DFT results

| Formula | System | Method | Remark | Result |
|---|---|---|---|---|
| near-interface Si dangling-bond defect backed by one Si and two O in SiO2 on Si(110) | 1.4 Å into the amorphous SiO2 from interface 1, total charge 0, reaction: Si-H + H′2 → Si-H′ + HH′ | DFT-HSE06 | one path at one site in one model; this method missed its lab check | forward reaction barrier 1.99 eV; backward barrier 2.42 eV; reaction energy, ΔE -0.44 eV |
| amorphous indium-gallium oxide (3:1 In:Ga) | O atom (bonded to 2 In and 1 Ga; 3.75 Å from the defect) at interstitial H (charge -1; as a hydroxyl; nearest metals In at 2.6 Å, Ga at 2.8 Å, Ga at 2.8 Å, In at 2.9 Å and Ga at 3.0 Å) | HSE06 on r²SCAN geometries | such values missed their lab check; a learned potential made the glass; it may ionize in a larger cell; metals trap two of the electrons, and in HSE06 such forms are almost never as stable as charge +1 | ¹⁷O C_Q 5.36 MHz |
| bare Ru(0001) surface | Ru atom (in C8H10ORu; bonded to 7 C, and to 3 Ru of the surface) of reacted RuCpEt(CO)2 (split into C8H10ORu (on Ru) and CO (on Ru)), coverage 0.99 per nm² | r²SCAN ΔSCF on r²SCAN+rVV10 geometries | its lab check passed, but had no case like this; other products may be lower; less sure for a transition metal in a compound | binding energy E_b of the ruthenium 3d5/2 level with respect to the Fermi energy after calibration to one experimental line 280.34 eV; Ru 3d5/2 core-level shift with respect to the substrate line 0.35 eV; initial-state part of BE(Ru 3d5/2) − BE(substrate Ru 3d5/2) 0.07 eV; final-state (screening) contribution to the Ru 3d5/2 binding energy shift from the substrate line 0.28 eV |
| the aqueous equilibrium [Bi(OH)(H2O)5]²⁺ ⇌ [Bi(OH)2(H2O)4]⁺ + H⁺ | - | LC-ωPBE-D3(BJ)/SMD//B3LYP-D4 with no outer waters and a literature proton hydration energy | the same calculation in ωB97M-V/SMD missed its lab check; the method's mean absolute error on like measurements is 4.1 log units | acid dissociation constant (pKa) at 25 °C 2.8 |
| the reaction cyclo[C(CHCH2)CHCHCHCH]* + O* → cyclo[C(CHCH)CHCHCHCH]* + OH* on Ir(211) | - | harmonic transition-state theory on rev-vdW-DF2 | this method missed its lab check on barriers | log10 k_fwd (s⁻¹ per site, unit coverages) at 200 °C -1.8; log10 k_fwd (s⁻¹ per site, unit coverages) at 300 °C 0.7; log10 k_fwd (s⁻¹ per site, unit coverages) at 400 °C 2.5; log10 of the reverse rate coefficient in s⁻¹ per surface site at 300 °C, for unit coverages of the reacting species 3.8 |
| InGaZnO4 in the amorphous state | O atom (bonded to 1 Ga and 2 Zn; 1.85 Å from the defect) at interstitial H (charge +1; as a hydroxyl; nearest metals Ga at 2.3 Å, Ga at 2.4 Å, Zn at 2.6 Å, Zn at 2.6 Å and Ga at 2.9 Å) | LAK on r²SCAN geometries | such values missed their lab check; a learned potential made the glass | ¹⁷O C_Q -4.49 MHz |
| ZnO (zinc monoxide) | As_i defect, with the pure elements as reservoirs | rev-vdW-DF2 with HSE06 band edges | a lower state may be missing; an unsure finite-size correction; not checked against measurements | defect formation energy at mid-gap 2.85 eV; lowest-formation-energy charge state at midgap 3 e |
| densified amorphous SiO2 network | reaction Si-O + HF → Si-F + H-O of one molecule with one Si-O bond, mean over 3 typical bonds | r²SCAN+rVV10 | this method missed its lab check on reaction energies; the glass is a bond-switching model; at some sites the attacked bond doesn't fully break | reaction energy relative to the gas-phase molecule and the pristine glass (negative = exothermic) 0.38 eV |